DFT results

According to RPBE, the (114) surface of Ni5Zn2Si (space group I4/mmm) (remark: on (114), nearest to Ni) has an activation barrier Ea for dissociating gaseous H2 on the surface, calculated with the RPBE functional of 0.08 eV.